DFT results

beta-Ga2O3 (C2/m, no. 12), Li–H defect pair (Li_Ga–H_i), charge +1, spin 1, on the Ga site with 4 O at a mean 1.84 Å, about Cs symmetry, nucleus: O with 3 Ga at 1.85 to 2.01 Å, 2.44 Å from the atom with the most spin, mean of 2 alike by PBEsol on HSE06 geometries → isotropic hyperfine interaction with the oxygen-17 nucleus -15.2 MHz, ¹⁷O anisotropic HFCC A_aniso (A∥ = A_iso + 2A_aniso) -17.9 MHz, ¹⁷O CQ 1.76 MHz, N↑ − N↓ in the atom's Voronoi cell 0.221 electrons
reconstructed a-SiO2 surface with F, one impact of a neutral 25 eV Kr atom, impinging along the normal, aimed 0.1 Å from the highest Si, with the line 0.89 Å from an F atom 0.8 Å over the top and 0.10 Å from an Si atom 0.4 Å under the top, surface at 0 K, at maximum projectile force by r2SCAN molecular dynamics (remark: the total energy wasn't well conserved; one trajectory, not a mean; a learned potential made the glass) → E_kin,proj 4.67 eV
transition state of the gas-phase protolysis Cu(dmap)2 + (CH3)2NNH2 → Cu(CH3N(CH3)NH)(dmap) + Hdmap, doublet path; Hdmap: 1-dimethylamino-2-propanol, dmap: 1-dimethylamino-2-propoxide by ωB97X-D3(BJ) → forming H–O bond length 1.30 Å, Mayer bond index for the forming H-O bond 0.44
ordered inverse spinel SnZn2O4 (P4_122, no. 91), As substituting for O (As_O), 8d site, nearest neighbors 3 Zn + 1 Sn, mean bond length 2.04 Å by r2SCAN meta-GGA (remark: this charge state isn't settled) → distance between As and its nearest neighbor O in the +1 charge state 2.00 Å, off-center displacement of As (charge state +1) 0.63 Å
Rh(cyclo[CCH2CH2CHCHCH2CH2CH])(ads) on rhodium (100) by rev-vdW-DF2 → Bader net charge Q_ads -0.06 e, ΔWF on adsorption, 1.16 nm² per adsorbate -1.05 eV, highest harmonic wavenumber of the adsorbate 3022 cm^-1
gas-phase abstraction Rh(EtCp)(chd) + F → Rh(cyclo[CH2CHCHCHCHCH])(EtCp) + HF, chd: 1,3-cyclohexadiene by ωB97X-D3(BJ) → R_C–H (reacting bond in reactant 1) 1.11 Å, Mayer bond order of the first reactant's reacting carbon–hydrogen bond 0.94, q(Rh) (Hirshfeld, reactant 1) 0.33 e, reaction-centre C charge in the first reactant by Hirshfeld partitioning -0.08 e
In-Ga-Zn oxide (amorphous, 5:1:6 metal atomic ratio), Ga atom (bonded to 4 O at 1.82 to 1.87 Å), defect-free, melt-quenched sample 7 by LAK on r2SCAN geometries (remark: such values missed their lab check; a learned potential made the glass) → ⁷¹Ga QCC (C_Q) -6.3 MHz
a Si vacancy near the interface of SiO2 on Si0.75Ge0.25(110) strained to Si, 2.9 Å into the Si0.75Ge0.25 from interface 1, at a site bonded to 2 Ge + 2 Si by HISS (remark: one site in one model; shallow levels aren't counted; includes a wider rearrangement of the stack; the carrier is trapped on other atoms nearby; its rebonding leaves an atom further out short of a bond) → stable charge state at the VBM of Si0.75Ge0.25 1 e, q(EF = E_CBM), Si0.75Ge0.25 -2 e